According to DFT-PBEsol, Zr2NO (R-3m) has an atomic volume of 12 Å^3/atom. At the Tersoff (force field) level, Ge9Si (R3m) (-1% uniaxial strain along [11-20]) shows an atomic volume of 22 Å^3/atom. At the MACE-MPA-0 (machine-learned potential) level, SrCaHfIrO6 (I-4) (+1.5% uniaxial strain along [100]) shows an atomic volume of 13 Å^3/atom. According to PET-OMat-S (machine-learned potential), Ga3P2As (P3m1) has an atomic volume of 22 Å^3/atom. At the MACE-MPA-0 (machine-learned potential) level, PtPd2 (I4/mmm) shows an atomic volume of 15 Å^3/atom. According to DFT-PBEsol, InGaPBi (R3m) has an atomic volume of 28 Å^3/atom. According to DFT (LDA), TaNbMo2Ni12 (Pmm2) (-1.5% biaxial strain in the (001) plane) has an atomic volume of 11 Å^3/atom. According to DFT-r2SCAN, Cd3ZnTe4 (Cm) (+3% biaxial strain in the (001) plane) has an atomic volume of 34 Å^3/atom.